With r²SCAN, we obtain for Cd substituting for Tl (next to 2 At and 4 Br) in Tl4Br3At (Cmmm) (1 in 16) a unit-cell parameter a of 9.532 Å, a unit-cell parameter b of 13.60 Å, a c of 4.807 Å, an average bond length at the dopant site (6 nearest neighbors) of 3.252 Å and a change in average atomic volume of -1.403 %.
Calculations on a Rh-for-Ir substitution in A15 IrV₃ (1 in 8) with r²SCAN yield a unit-cell parameter a of 4.755 Å, an average bond length at the dopant site (12 nearest neighbors) of 2.662 Å and a change in average atomic volume of -0.065 %.
With r²SCAN, we obtain for a Mg-for-Sn substitution in A15 SnV₃ (1 in 8) a unit-cell parameter a of 4.931 Å, an average bond length at the dopant site (12 nearest neighbors) of 2.738 Å and a change in average atomic volume of -0.269 %.
With GGA-PBEsol, we obtain for a Co-for-Pt substitution (site 1 of 4) in NiPt₉Sc₂ (P4/mmm) (1 in 18) a unit-cell parameter a of 3.914 Å, a c of 11.61 Å, an average bond length at the dopant site (12 nearest neighbors) of 2.688 Å and a change in average atomic volume of -0.939 %.